HSE06 + a hydrogenic model with r2SCAN's band mass predicts that interstitial Li in zinc-blende GeSi (space group F-43m) (remark: a lower state may be missing; this method missed its lab check) has a transition level above valence band (+1/0) of 1.07 eV and a transition level below conduction band (+1/0) of 0.02 eV.
HSE06 gives a vacancy of O in monoclinic ZrO2 (space group P21/c) (in its lowest form at each charge) (remark: its two charges lie on unlike sites or axes; not checked against measurements) a transition level above valence band (+1/0) of 4.06 eV, a pressure coefficient of the transition level's height above the valence band (+1/0) of 3 meV/GPa and a pressure coefficient of the transition level's depth below the conduction band (+1/0) of -6 meV/GPa.
G₀W₀@r2SCAN + r2SCAN relaxation energies predicts that Na on Si's site in 4H-SiC (space group P63mc) (on the 2a site with 4 C neighbours at a mean 1.88 Å) (remark: an unsure finite-size correction; the host's gap may be too narrow; not converged with the cell's size; not checked against measurements) has a transition level above valence band (-2/-3) of 2.33 eV.
HISS predicts that Ni incorporated on the Ga sublattice (NiGa) in beta-Ga2O3 (Ga site in a shell of 6 O, mean radius 2.00 Å, charge states +1 and 0 with net moments of 0 μB and 1 μB respectively) (remark: this method missed its lab check) has a transition level above valence band (+1/0) of 1.24 eV and a transition level below conduction band (+1/0) of 4.15 eV.
G₀W₀@r2SCAN + r2SCAN+rVV10 relaxation energies gives Sr on B's site in h-BN (space group P63/mmc) (remark: the host's gap may be too narrow; not converged with the cell's size; not checked against measurements) a transition level above valence band (0/-1) of 2.72 eV.
DD-RSH-CAM + a hydrogenic model with r2SCAN's band mass gives Sn incorporated on the Sb sublattice (SnSb) in rhombohedral Sb2Te3 (remark: an unsure finite-size correction; spin-orbit coupling matters here, and is left out; this method missed its lab check) a transition level above valence band (0/-1) of 0.00 eV and a transition level below conduction band (0/-1) of 0.28 eV.
r2SCAN with HSE06 band edges predicts that S on Si's site in beta-MoSi2 (space group P6222) (remark: an unsure finite-size correction; a charge may not be stable; this method missed its lab check) has a transition level above valence band (+2/+1) of 0.23 eV, a transition level below conduction band (+2/+1) of 0.31 eV, a transition level above valence band (+1/0) of 0.23 eV, a transition level below conduction band (+1/0) of 0.30 eV, a transition level above valence band (0/-2) of 0.49 eV and a transition level below conduction band (0/-2) of 0.05 eV.
DD-r2SCAN gives a defect pair of a H interstitial defect and Mg incorporated on the Hf sublattice (H_i–Mg_Hf) in monoclinic HfO2 (lowest-energy configuration for each charge state) (remark: the pair may not be bound; not checked against measurements) a transition level above valence band (-1/-3) of 5.21 eV, a pressure coefficient of the transition level's height above the valence band (-1/-3) of 23 meV/GPa and a pressure coefficient of the transition level's depth below the conduction band (-1/-3) of -15 meV/GPa.